DFT results

LDA run on low-cristobalite AlPO₄, (110) surface, 5.1 Å thick film finished: electron affinity = 2.9 eV
TASK run on GaAl4N5 (Immm) finished: calculated energy gap = 4.8 eV
PBEsol run on VTaNa₂Se₄ (P-6m2, No. 187) finished: atomic volume = 19 A^3/atom
PBEsol run on Bi₂AuSb (R-3m, No. 166) finished: near-Fermi-level density of states (DOS, window half-width ≈ 0.2 eV) = 0.465 states/eV per atom, average electron speed at the Fermi level = 12.04 10⁵ m/s
r2SCAN run on In5Al3As4Sb4 (R3m), neutral As vacancy (site 1 of 4), 48-atom cell finished: total spin moment ms of the cell = 0.935 μ_B, largest local spin magnetic moment μ_spin = 0.118 μ_B
PET-OMat-S (machine-learned potential) run on V2MoFe (Fm-3m) finished: min. optical phonon freq. at Γ (imag. as negative) = 223.6 cm⁻¹
r2SCAN+D3(BJ) run on ReMoTaSe₆ (Cm, No. 8), 2D form, layer number N = 1 finished: electron affinity = 4.2 eV
HISS run on FeSc₂S₄ (I4₁/amd, No. 141), aluminum atom occupying an iron lattice site, 1 out of 4 finished: total spin moment ms of the cell = 11.98 μ_B, largest local spin magnetic moment μ_spin = 3.522 μ_B
r2SCAN run on Ag2AuSn4 (C2/m) finished: atomic volume = 24 A^3/atom
HSE06 run on Al₂GaCu₃Se₆ (C2, No. 5), arsenic atom occupying a selenium lattice site (site 4 of 6), 1 out of 12 (remark: doubtful: it includes the strain energy of another functional's geometry) finished: energy of substitution = 1.9 eV
r2SCAN run on ordered Ag₆Sn₀.₅Ge₀.₅SO₈ (I-4m2, No. 119) finished: ΔE_mix vs. I41/amd Ag₆GeSO₈ and I41/amd Ag₆SnSO₈ = 0.398 meV/atom
PBEsol run on ordered Mg₀.₅Zn₀.₂₅Cd₀.₂₅Te₀.₂₅Se₀.₇₅ (Cm, No. 8) finished: hole eff. mass (directional harmonic avg.) = 0.393 m0
MACE-MPA-0 (machine-learned potential) run on ordered Sb₂S₀.₅Te₂.₅, phosphorus atom occupying a tellurium lattice site (site 3 of 3) in a sheet, 1 out of 10 finished: energy of substitution = 1.1 eV
r2SCAN run on AlRhRuNb (P4mm, No. 99), (110) surface, 8.5 Å thick film finished: specific surface energy = 2.2 J/m²
PBEsol run on PtScMg (P-62m, No. 189) finished: atomic volume = 19 A^3/atom
PET-OMat-S (machine-learned potential) run on GaVTa (Imma, No. 74) finished: bulk modulus = 177 GPa
PBEsol run on BaHfV2O8 (P-3m1) finished: Voigt–Reuss–Hill shear modulus = 28.14 GPa, Young's modulus (Voigt–Reuss–Hill average) = 74.50 GPa, C11 = 131.3 GPa, C12 = 67.15 GPa
PET-OMat-S (machine-learned potential) run on Ge₈Si₅C₃ (Cm, No. 8), arsenic atom occupying a silicon lattice site (site 1 of 5), 1 out of 15 finished: energy of substitution = 0.4 eV
r2SCAN run on wolframite-type TaGaO₄ (P2/c, No. 13), silver atom occupying a gallium lattice site, 1 out of 4 finished: total spin moment ms of the cell = 2 μ_B, largest local spin magnetic moment μ_spin = 0.821 μ_B
PBEsol run on CoRu₃Sc₂ (R-3m, No. 166), neutral cobalt vacancy, 24-atom host supercell, chemical potentials taken from the elemental phases finished: ΔEf = 1.7 eV
r2SCAN+SOC run on Hf₂Y₂N₃ (C2/m, No. 12) finished: near-Fermi-level density of states (DOS, window half-width ≈ 0.2 eV) = 0.306 states/eV per atom
r2SCAN run on Ga₂Cu₇Ca₃ (C2/m, No. 12), neutral antisite copper on the gallium sublattice, 36-atom host supercell, chemical potentials taken from the elemental phases finished: ΔEf = 0.5 eV
AM05 run on ZrSiO₄ (I4₁/amd, No. 141), hafnium atom occupying a zirconium lattice site, 1 out of 8 finished: calculated width of the largest electronic gap close to EF = 4.646 eV, calculated occupied-unoccupied gap = 4.646 eV [experimental value: undoped ZrSiO4 (body-centred tetragonal, I41/amd): band gap 6.5 eV (approximate experimental value)]
HSE06 run on ScSe₂, thin (001)-oriented layer, thickness ~10 Å, S replacing the outermost Se atoms finished: electron affinity = 4.1 eV
OFR2 run on In₃Sr₉O₂ (P-3m1, No. 164), barium atom occupying a strontium lattice site (12-fold site), 1 out of 18 (remark: doubtful: it includes the strain energy of another functional's geometry) finished: energy of substitution = 0.1 eV
PBEsol run on HfAl, (110) film, about 12 Å thick finished: near-Fermi-level density of states (DOS, window half-width ≈ 0.2 eV) = 0.925 states/eV per atom
r2SCAN run on Zn₃Sc₄Si (R-3m, No. 166), (10-10) surface, 4.0 Å thick film finished: near-Fermi-level density of states (DOS, window half-width ≈ 0.2 eV) = 0.847 states/eV per atom
HSE06 run on In₆NAs₅ (Cm, No. 8) finished: calculated occupied-unoccupied gap = 0.029 eV
HSE12s run on ordered CaS₀.₈Se₀.₂ (C2/m, No. 12), (110) surface, 7.6 Å thick film finished: ionization energy = 5.2 eV
r2SCAN run on In₃AuBa (I4mm, No. 107), neutral indium vacancy (4-fold site), 25 atoms/cell finished: average displacement of first-nearest-neighbor atoms away from the defect site = 0.070 angstrom, max. displacement of host atoms = 0.214 angstrom
PBEsol run on Au₆MgGe (P4/mmm, No. 123) finished: near-Fermi-level density of states (DOS, window half-width ≈ 0.4 eV) = 0.360 states/eV per atom
optB88-vdW run on BiCuCa (F-43m, No. 216), (110) surface, 4.7 Å thick film (remark: doubtful: it includes the strain energy of another functional's geometry) finished: specific surface energy = 0.8 J/m²